Calculated properties

r2SCAN+rVV10 on rev-vdW-DF2 geometries run on bare Ir(111) surface, ordered monolayer of the phosphonic acid C12H27O3P (R-PO(OH)2 → RPO3H* + ½ H2, R = dodecyl) (remark: not checked against measurements; a thicker slab probably binds a little more strongly; a small difference, which magnifies errors) finished: differential reaction energy per molecule from 3.93 to 4.49 molecules/nm² (negative = favorable) = -2.2 eV, differential reaction energy per molecule from 4.49 to 5.24 molecules/nm² (negative = favorable) = -1.8 eV
CCSD(T)//ωB97X-D3(BJ) run on gas-phase ion-pair dissociation e⁻ + IrHCl2 → IrCl2⁺ + H⁻ + e⁻ (remark: not checked against measurements) finished: thermochemical threshold at 0 K = 12.00 eV
r2SCAN+rVV10//rev-vdW-DF2 run on the reaction Al(N(CH3)2)2(CH3)* → Al(N(CH3)2)(CH3)* + N(CH3)2* on Al-terminated γ-TiAl(110) (remark: this method puts whole depositions too far uphill; the slab's lower magnetic state isn't used) finished: energy change of the surface reaction, each species adsorbed on its own = 0.14 eV
PBEsol run on cation-anion co-doped Hf0.5Zr0.5O2 (Ga on 3.12% of metal sites, F on 1.56% of anion sites) in the antipolar orthorhombic Pbca phase, fully relaxed, single Zr16Hf15GaO63F SQS (remark: not checked against measurements) finished: pseudocubic short-axis length = 5.003 Å, intermediate edge length of the pseudocubic cell = 5.055 Å, longest pseudocubic lattice parameter = 5.229 Å
r²SCAN run on near-interface trivalent germanium (two Ge back bonds, one O back bond), Al2O3 on Ge(001), 0.9 Å into the Ge from interface 1, the upper (001) face of Ge against Al2O3, total charge +1, reaction: Ge-H + H in a bond of the channel → bare Ge + H2 (remark: one path at one site in one model; not checked against measurements) finished: forward barrier height = 0.90 eV
r2SCAN+rVV10 run on a rearranged form of bare monoclinic HfO2(001), after replacing 5.7 O per nm² by S, 1.05 nm² cell (remark: a rebuilt layer, which a real surface needn't reach; from a provisional projection) finished: back-bond strength as mean ICOHP before modification, Hf–O bonds that stay intact at surface Hf bonding to 2 added S = -4.50 eV, final-state average ICOHP of the unbroken back bonds to O of surface Hf atoms having 2 added S neighbours = -4.54 eV
optB88-vdW//rev-vdW-DF2 run on the reaction 3 Ni(acac)2(g) + AlCl3(g) + 9/2 H2(g) → Ni3Al(s) + 6 CH3CCC(CH3)O(g) + 3 HCl(g) + 6 H2O(g), acac: acetylacetonate (remark: this method missed its lab check, putting depositions too far uphill) finished: reaction energy without zero-point or thermal corrections = 13.20 eV, ΔG_rxn (200 °C, each gas at 1 bar) = 6.33 eV, ΔG_rxn (300 °C, each gas at 1 bar) = 4.91 eV, ΔG_rxn (400 °C, each gas at 1 bar) = 3.51 eV
transition-state theory on rev-vdW-DF2//r2SCAN+rVV10 run on clean W(110) surface, reaction Mo(C6H6)2 → Mo(C6H6)* + C6H6*, at a gas pressure of 10 Pa, in a 1.13 nm² simulation cell (remark: this method missed its lab check on sticking probabilities; a higher saddle may lie on the way; a structure isn't fully relaxed; crowded by its periodic images; the adsorbed molecule has a nearly broken bond; with estimated vibrations) finished: log10 of the net rate per site in s⁻¹ at 150 °C, ignoring competing reactions = -3.1, log10 of the net rate per site in s⁻¹ at 250 °C, ignoring competing reactions = 0.1, log10 of the net rate per site in s⁻¹ at 350 °C, ignoring competing reactions = 2.3, log10 of the net rate per site in s⁻¹ at 450 °C, ignoring competing reactions = 3.3
ωB97M-V//ωB97X-D3(BJ) run on gaseous RuOBr, name: bromooxoruthenium (remark: not checked against measurements) finished: vertical detachment energy of the anion = 3.10 eV
ωB97M-V//r2SCAN+rVV10 run on H2 on β-Si3N4(0001) (6.0 F/nm², 6.0 NH/nm²), adsorbed as the whole molecule, 0.67 per square nanometre (remark: not checked against measurements) finished: energy of adsorption, negative when adsorption is favorable = -0.09 eV
r²SCAN run on amorphous gallium-zinc oxide (1:5 Ga:Zn), O atom (bonded to 1 Ga and 3 Zn; to 2 Ga and 2 Zn without the defect; 2.19 Å from the defect) at an O vacancy (charge +2; the missing O was bonded to 1 Ga and 3 Zn; nearest metals Zn at 2.1 Å, Zn at 2.2 Å, Zn at 2.3 Å, Ga at 2.4 Å and Zn at 3.5 Å) (remark: not checked against measurements; a learned potential made the glass; includes a lasting rearrangement of the glass; without the cell's charged background, about 0.2 eV higher per unit of positive charge; with the core hole its sign may differ) finished: O 1s XPS binding energy shift (initial-state approximation) referenced to the mean of all O sites in the defect-free film = 0.44 eV, ΔEB(O 1s, initial state) with respect to the same site in the defect-free cell = -0.32 eV
HSE06 run on vacant O site near the boundary between non-crystalline Al2O3 and non-crystalline InGaZn4O7, d = 0.2 Å from interface 1 into a-Al2O3, first shell 1 Al / 1 Ga / 2 Zn (remark: one site in one model; a metastable level; a nearby site is lower; a lower state of another sort isn't counted; not converged with the cell's size; this method missed its lab check; includes rebonding) finished: vertical transition level relative to the a-InGaZn4O7 valence band maximum, q = 0 → +1 = 0.25 eV, E_relax after vertical transition (0 → +1) = 1.96 eV, 1D configuration coordinate offset ΔQ, charge states +1/0 = 13.1 amu^½ Å
rev-vdW-DF2//r2SCAN+rVV10 run on Si0.5Ge0.5(100)-(2×1) slab with every dimer atom bonded to a single Cl, etch step (*Ge)(*Si)SiCl2 → the surface without it + SiCl2(g) (SiCl2 leaving; once the site has reacted with 1 HCl), 1.22 nm^2 surface supercell (remark: r2SCAN+rVV10 missed its lab check on desorption; includes the strain of a crowded layer; one random arrangement of the alloy) finished: ΔE_rxn including desorption of the products = 2.28 eV
RPBE//rev-vdW-DF2 run on reaction RhCp(CO)2* → Rh(cyclo[CCHCHCHCH])(CO)2* + H* on Rh(111) precovered with 12.7 H per nm², cell cross-section 1.57 nm^2 finished: intrinsic activation energy of the surface step, from the adsorbed reactant = 1.45 eV, transition-state energy referenced to the vapor-phase reactant = 0.74 eV, ΔEa,app (covered − clean), with gas-phase reference states = 0.98 eV
dielectric-dependent range-separated hybrid r2SCAN run on substitutional In on the Mo site in freestanding 2H-MoSe2 monolayer (remark: such values missed their lab check) finished: double acceptor level (-/2-) above Ev = 2.24 eV, double acceptor level (-/2-) below Ec = 0.19 eV, ε(-1/-2) vs. vacuum = -3.74 eV
PBEsol + Landauer transport run on Σ35 (513)[11-2] symmetric tilt grain boundary in CsCl-type RuAl (remark: the same calculation in r2SCAN missed its lab check on pure metals' clean boundaries) finished: areal resistance = 1.12 fΩ m², mean probability of electron backscattering at the interface = 60.4 %, Landauer conductance divided by cross-sectional area = 0.5371 ×10¹⁵ S/m²